First-principles data

## ordinary In–O bond in the vicinity of the interface of amorphous Al2O3 on amorphous InGaZnO4, 3.3 Å into the amorphous InGaZnO4 from interface 2, total charge 0, reaction: In-O + HF → In-F + H-O
HSE06 + transition-state theory with a kT/h prefactor results
remark: one path at one site in one model; a higher saddle may be missing; more than one step, with one saddle converged; not checked against measurements
log10 of the ZPE-corrected reverse rate constant in s⁻¹ at 125 °C: 3.6
log10 of the ZPE-corrected reverse rate constant in s⁻¹ at 400 °C: 7.6

## C DB backed by three Si atoms near the interface of SiO2 with the polar faces of 4H-SiC, interface model 3, 0.8 Å into the 4H-SiC from interface 2, the C face, (000-1), of 4H-SiC against SiO2, total charge +1, reaction: C-H → bare C + H in a nearby bond
HISS + transition-state theory with a kT/h prefactor results
remark: one path at one site in one model; the bonds that change differ from those named; the same calculation in HSE06 missed its lab check
log10 of the ZPE-corrected reverse rate constant in s⁻¹ at 125 °C: 2.2
log10 of the ZPE-corrected reverse rate constant in s⁻¹ at 400 °C: 6.8